Calculated properties

| crystal | symmetry | case | theory | Bader charge of Sb [e] | magnetic moment of Sb [μB] | relaxation volume [Å³] | shortest Sb-V distance [Å] |
|---|---|---|---|---|---|---|---|
| divanadium nitride | P$\bar{3}$1m, no. 162 | $\mathrm{Sb_{N}}$, lowest-energy inequivalent site | DFT-r2SCAN | -1.22 | 0 | 19.5 | 2.35 |